DFT results

With r²SCAN, we obtain for monoclinic MnGe$_2$ (No. 12) a resistivity times mean free path along worst axis of 21.2 ×10⁻¹⁶ Ω m².